Within PBEsol, AsNa₂PS₄ (No. 1) is found to have an electron effective mass of 0.58 m0. BaMg₂Si₂ (No. 139) was studied in r2SCAN, where its DOS within ~0.2 eV of E_F equals 0.167 states/eV per atom, its intraband plasma frequency ω_p (E ∥ ab) equals 2.086 eV, its (ρλ)_avg over directions equals 66.26 10⁻¹⁶ Ω m² and its (ρλ)_ab equals 60.70 10⁻¹⁶ Ω m².